Calculated properties

HSE predicts that MoCoRh5Al (Pmmm) has a calculated Eg of 0.00 eV.

r²SCAN predicts that YSc4GaN6 (P-3m1) has an electron effective mass m* of 0.32 m0.

r²SCAN gives rhombohedral AlGa4P4Sb (No. 160) a volume of 21.9 Å³ per atom.

BLYP+D3 predicts that Ba4ClF7 (Pm) has an electron effective mass m* of 0.49 m0.

HSE06+D3(BJ) gives ZrTiSe2Te2 (P3m1) (-0.5% uniaxial strain along [11-20]) a calculated Eg of 0.00 eV.

MACE-MPA-0 (machine-learned potential) gives monoclinic NaLiCdI4 (No. 10) a formation enthalpy of -1.10 eV per atom.

MACE-MPA-0 (machine-learned potential) gives monoclinic calcium metavanadate (CaV2O6) (No. 12) (-0.5% [001] uniaxial strain) (remark: doubtful: it relaxed to a cell whose proportions differ from the given one's by over 8%) a strain-induced change in total energy of 0.055 meV per atom and a uniaxial stress (tension positive) of -0.223 GPa.

r²SCAN predicts that tetragonal Cd4MgS5 (No. 119) has an electron effective mass m* of 0.19 m0.

vdW-DF2 predicts that tetragonal Sc3RhNi2 (No. 123) has a lowest Γ-point phonon frequency excluding acoustic modes (imaginary reported as negative) of 82.17 cm⁻¹.

GGA-PBEsol gives BeCd4Se3Te2 (Imm2) a volume of 27.9 Å³ per atom.

GGA-PBEsol gives tetragonal Sc2RuCo (No. 123) a θD^el of 415.7 K.

HISS predicts that V4ReMo3 (Fmmm) has a calculated Eg of 0.00 eV.